First-principles data

* SnMoS4, Ta substituting for Mo in a sheet, 25% Ta: SCAN work function 6.15 eV